Simulation summary

According to MACE-MPA-0 (machine-learned potential), cubic perovskite PbSnO3 (Pm-3m) has a Voigt–Reuss–Hill shear modulus of 76.28 GPa, a VRH Young's modulus of 195.3 GPa, an elastic stiffness constant C11 of 258.2 GPa, an elastic stiffness constant C12 of 93.35 GPa, an elastic stiffness constant C44 of 72.43 GPa and a VRH Poisson's ratio of 0.281. According to PBE, BaSrHf₂O₆ (P4/mmm) (P = 3 GPa) has a Voigt–Reuss–Hill shear modulus of 104.4 GPa, a VRH Young's modulus of 261.1 GPa, an elastic stiffness constant C11 of 351.9 GPa, an elastic stiffness constant C12 of 86.31 GPa and an elastic stiffness constant C13 of 84.09 GPa. At the r2SCAN level, niobium iron antimonide (F4̄3m) shows a Voigt–Reuss–Hill shear modulus of 88.88 GPa, a VRH Young's modulus of 228.9 GPa, an elastic stiffness constant C11 of 342.4 GPa, an elastic stiffness constant C12 of 98.63 GPa and an elastic stiffness constant C44 of 71.82 GPa. At the PET-OMAD-S (machine-learned potential) level, ordered Hf₀.₅Ti₀.₅N (P6̄m2) shows a Voigt–Reuss–Hill shear modulus of 149.6 GPa, a VRH Young's modulus of 372.5 GPa, an elastic stiffness constant C11 of 469.1 GPa, an elastic stiffness constant C12 of 154.5 GPa, an elastic stiffness constant C13 of 105.1 GPa and an elastic stiffness constant C33 of 519.7 GPa. According to PET-OMat-S (machine-learned potential), TiSnS₂Se₂ (Cm) has a Voigt–Reuss–Hill shear modulus of 19.59 GPa, a VRH Young's modulus of 49.33 GPa, a VRH Poisson's ratio of 0.259, an aggregate compressional wave velocity VP of 3.676 km/s, a transverse elastic wave velocity in the polycrystal of 2.095 km/s and a Debye temperature from elastic wave velocities of 240.0 K. According to RPBE, In₂GaSb₃ (P3m1) has a Voigt–Reuss–Hill shear modulus of 21.12 GPa, a VRH Young's modulus of 52.83 GPa, an elastic stiffness constant C11 of 66.00 GPa, an elastic stiffness constant C12 of 21.06 GPa, an elastic stiffness constant C13 of 17.85 GPa and an elastic stiffness constant C33 of 72.68 GPa. According to MACE-MPA-0 (machine-learned potential), BaZrAu₄Al₄ (P4mm) has a Voigt–Reuss–Hill shear modulus of 23.22 GPa, a VRH Young's modulus of 63.49 GPa, an elastic stiffness constant C11 of 117.0 GPa, an elastic stiffness constant C12 of 52.95 GPa, an elastic stiffness constant C13 of 71.90 GPa and an elastic stiffness constant C33 of 89.01 GPa. At the MACE-MPA-0 (machine-learned potential) level, Cu₃In₂AlO₆ (C2/m) shows a Voigt–Reuss–Hill shear modulus of 45.85 GPa, a VRH Young's modulus of 123.2 GPa, a VRH Poisson's ratio of 0.343, an aggregate compressional wave velocity VP of 5.747 km/s, a transverse elastic wave velocity in the polycrystal of 2.811 km/s and a Debye temperature from elastic wave velocities of 400.2 K. At the rigid-ion Morse (force field) level, BaCaTi₂O₆ (P4mm) (remark: doubtful: it relaxed to a cell whose proportions differ from the given one's by over 8%) shows a Voigt–Reuss–Hill shear modulus of 86.90 GPa, a VRH Young's modulus of 222.5 GPa, an elastic stiffness constant C11 of 316.5 GPa, an elastic stiffness constant C12 of 62.24 GPa, an elastic stiffness constant C13 of 126.7 GPa and an elastic stiffness constant C33 of 253.7 GPa. At the PBEsol level, ordered ZnS₀.₅Te₀.₅ (P4̄m2) shows a Voigt–Reuss–Hill shear modulus of 28.06 GPa, a VRH Young's modulus of 73.16 GPa, an elastic stiffness constant C11 of 109.1 GPa, an elastic stiffness constant C12 of 28.79 GPa and an elastic stiffness constant C13 of 49.73 GPa. According to PET-MAD-S 1.6 (machine-learned potential), Al₂NP (R3m) has a Voigt–Reuss–Hill shear modulus of 67.80 GPa, a VRH Young's modulus of 171.5 GPa, an elastic stiffness constant C11 of 206.0 GPa, an elastic stiffness constant C12 of 60.29 GPa, an elastic stiffness constant C13 of 71.42 GPa and an elastic stiffness constant C33 of 293.2 GPa. According to PET-OMat-S (machine-learned potential), ZrPdSi2 (Pmc21) has a Voigt–Reuss–Hill shear modulus of 46.71 GPa, a VRH Young's modulus of 125.2 GPa, a VRH Poisson's ratio of 0.340, an aggregate compressional wave velocity VP of 5.490 km/s, a transverse elastic wave velocity in the polycrystal of 2.703 km/s and a Debye temperature from elastic wave velocities of 355.1 K. At the MACE-MPA-0 (machine-learned potential) level, Cd6S3Se2Te (P3m1) shows a Voigt–Reuss–Hill shear modulus of 13.43 GPa, a VRH Young's modulus of 36.46 GPa, an elastic stiffness constant C11 of 64.62 GPa, an elastic stiffness constant C12 of 32.51 GPa, an elastic stiffness constant C13 of 29.09 GPa and an elastic stiffness constant C33 of 72.72 GPa. According to PET-OMat-S (machine-learned potential), LiCuMn₂O₄ (P1̄) has a Voigt–Reuss–Hill shear modulus of 35.76 GPa, a VRH Young's modulus of 95.95 GPa, a VRH Poisson's ratio of 0.342, an aggregate compressional wave velocity VP of 5.954 km/s, a transverse elastic wave velocity in the polycrystal of 2.919 km/s and a Debye temperature from elastic wave velocities of 425.3 K. According to MACE-MPA-0 (machine-learned potential), In₂CO (P6̄m2) has a Voigt–Reuss–Hill shear modulus of 31.08 GPa, a VRH Young's modulus of 84.19 GPa, an elastic stiffness constant C11 of 130.2 GPa, an elastic stiffness constant C12 of 94.55 GPa, an elastic stiffness constant C13 of 68.14 GPa and an elastic stiffness constant C33 of 146.2 GPa. According to PET-OMAD-S (machine-learned potential), HgMg2SeTe2 (I-4m2) (on the lattice of HgCd2SeTe2) has a Voigt–Reuss–Hill shear modulus of 11.33 GPa, a VRH Young's modulus of 30.64 GPa, an elastic stiffness constant C11 of 55.23 GPa, an elastic stiffness constant C12 of 20.37 GPa, an elastic stiffness constant C13 of 29.92 GPa and an elastic stiffness constant C33 of 40.80 GPa. At the PBE level, SrAgSeH (P4/nmm) shows a Voigt–Reuss–Hill shear modulus of 24.04 GPa, a VRH Young's modulus of 61.01 GPa, an elastic stiffness constant C11 of 90.85 GPa, an elastic stiffness constant C12 of 25.24 GPa and an elastic stiffness constant C13 of 32.20 GPa. According to MACE-MPA-0 (machine-learned potential), CeNi4Ge (Cmmm) has a Voigt–Reuss–Hill shear modulus of 59.52 GPa, a VRH Young's modulus of 157.8 GPa, a VRH Poisson's ratio of 0.325, an aggregate compressional wave velocity VP of 5.146 km/s, a transverse elastic wave velocity in the polycrystal of 2.618 km/s and a Debye temperature from elastic wave velocities of 360.2 K. At the SevenNet-0 (machine-learned potential) level, ordered Hg₀.₂Zn₀.₈S (R3m) shows a Voigt–Reuss–Hill shear modulus of 25.38 GPa, a VRH Young's modulus of 67.25 GPa, an elastic stiffness constant C11 of 99.36 GPa, an elastic stiffness constant C12 of 50.24 GPa, an elastic stiffness constant C13 of 40.39 GPa and an elastic stiffness constant C33 of 116.2 GPa. According to MACE-MPA-0 (machine-learned potential), Ta₂MnFe (P4/mmm) has a Voigt–Reuss–Hill shear modulus of 99.82 GPa, a VRH Young's modulus of 263.3 GPa, an elastic stiffness constant C11 of 386.0 GPa, an elastic stiffness constant C12 of 164.2 GPa, an elastic stiffness constant C13 of 169.6 GPa and an elastic stiffness constant C33 of 400.4 GPa. At the EAM (force field) level, Fe₂PtPd (I4/mmm) shows a Voigt–Reuss–Hill shear modulus of 58.07 GPa, a VRH Young's modulus of 158.0 GPa, a highest Γ-point phonon frequency of the simulation cell of 248.8 cm^-1 and a total-energy difference E − E(ordered Pmmm) of 0.870 meV atom⁻¹. At the Stillinger-Weber (force field) level, Zn₄SSe₂Te (Pm) shows a Voigt–Reuss–Hill shear modulus of 33.58 GPa and a VRH Young's modulus of 88.30 GPa. According to MACE-MPA-0 (machine-learned potential), Pd₃Co₅Si₈ (Cm) has a Voigt–Reuss–Hill shear modulus of 69.96 GPa and a VRH Young's modulus of 184.7 GPa. According to PET-OMAD-S (machine-learned potential), Cd₆ZnSeTe₆ (Cm) has a Voigt–Reuss–Hill shear modulus of 14.90 GPa, a VRH Young's modulus of 40.03 GPa, a VRH Poisson's ratio of 0.343, an aggregate compressional wave velocity VP of 3.277 km/s, a transverse elastic wave velocity in the polycrystal of 1.603 km/s and a Debye temperature from elastic wave velocities of 168.1 K.